Calculated properties

1. zinc blende CdTe, germanium atom occupying a tellurium lattice site, dopant-favourable growth limit, (Δμ_Ge, Δμ_Te) = (0, -1.03) eV with respect to the elements: r²SCAN+rVV10 with HSE06 band edges + a polaron self-interaction correction (remark: not checked against measurements) E_form at the VBM (q = -1) 2.91 eV, energy of defect formation with the Fermi level at the gap centre 2.12 eV
2. tausonite (O3SrTi), zinc atom occupying a titanium lattice site, dopant-favourable growth limit, (Δμ_Zn, Δμ_Ti) = (-2.18, -8.87) eV with respect to the elements: r²SCAN with HSE06 band edges (remark: not checked against measurements) E_form at the VBM (q = 0) 2.57 eV